First-principles data

With DFT-PBEsol, we obtain for CoNi3B4 [Cm] a V/N of 7.8 Å^3/atom.
Calculations on monoclinic Cd2Zn8Se7STe2 [C2] with DFT-PBEsol yield a V/N of 24.2 Å^3/atom.
Calculations on cubic Hf2Zr6ON [Fm-3m] with MACE-MPA-0 (machine-learned potential) yield a V/N of 18.9 Å^3/atom.
Calculations on orthorhombic Ca3Pt2Au [Cmmm] with DFT-r2SCAN yield a V/N of 21.8 Å^3/atom.
With PET-OMat-S (machine-learned potential), we obtain for tetragonal SrLa3Li2 [P4/mmm] a V/N of 34.4 Å^3/atom.
With DFT-r2SCAN, we obtain for AgCu5 [P4/mmm] a V/N of 12.5 Å^3/atom.
Calculations on Zr3Ti2NbSn2Pb [Amm2] with DFT-r2SCAN yield a V/N of 21.3 Å^3/atom.
With PET-MAD-S 1.6 (machine-learned potential), we obtain for tetragonal Sr2Au2Bi [P4/mbm] a V/N of 28.7 Å^3/atom.